SrTcO3 (Pnma, orthorhombic) / r2SCAN meta-GGA / computed smallest direct band-gap energy E_g,dir: 1.44 eV
Li4SnS3 (R-3m) / HSE06 hybrid DFT / computed VBM–CBM gap: 2.32 eV
CsK2As (Fm-3m, cubic) / HSE06 hybrid DFT / computed smallest direct band-gap energy E_g,dir: 1.57 eV
VOF2 (I41) / r2SCAN+U / net spin moment: 0.25 Bohr magnetons per atom
CoSO4 (Cmcm, orthorhombic) / a test of r2SCAN+U's magnetic order (no splitting calculated) / average altermagnetic spin splitting (HSE06): 0.000 eV
CsMnTiSe3 (Cmcm, orthorhombic) / r2SCAN+rVV10 (remark: the magnetic order is undecided) / net spin moment: 0.00 Bohr magnetons per atom
Mg2BeSe3 (Cmc21) / HSE06 hybrid DFT / computed VBM–CBM gap: 3.90 eV
RbSc2F7 (Cmmm) / r2SCAN meta-GGA / volumetric mass density: 3.58 g/cm³ / E_hull (compound itself excluded from the hull): -10 meV atom⁻¹ / cohesive energy: 5.56 eV/atom
BaBe(BF4)F3 (P21, monoclinic), start: r²SCAN / GW (G0W0@r2SCAN) / computed VBM–CBM gap: 12.87 eV
Li2Zn(CO3)2 (R-3, rhombohedral) / HSE06 hybrid DFT / computed VBM–CBM gap: 5.74 eV
ordered Sr0.5Ca2.5P2 (P-3m1, trigonal) / LAK / volumetric mass density: 2.46 g/cm³
Tl4Ca3Mn2S7 (P-3m1, trigonal) / r2SCAN meta-GGA / maximum atomic magnetic moment μ_max: 4.45 Bohr magnetons / saturation magnetization: 0.00 T / lowest energy among non-FM spin configurations, referenced to FM: -4 meV per magnetic atom
Rb3HfF7 (P4/mbm, tetragonal) / r2SCAN meta-GGA / formation energy: -3.53 eV/atom
thiogallate-type CdAl2Se4 / r2SCAN meta-GGA / volumetric mass density: 4.39 g/cm³ / E_hull (compound itself excluded from the hull): -24 meV atom⁻¹ / cohesive energy: 3.60 eV/atom [lab value: density = 4.54 g/cm³ (tetragonal, chalcopyrite type, calculated from X-ray cell)]
Sr2Th3Pa2O13 (R-3m) / r2SCAN meta-GGA / electronic part of the relative permittivity at the r²SCAN level: 4.52
CrTiF5 (C2/c, monoclinic) / r2SCAN meta-GGA / volumetric mass density: 3.35 g/cm³ / E_hull (compound itself excluded from the hull): 35 meV atom⁻¹ / cohesive energy: 5.03 eV/atom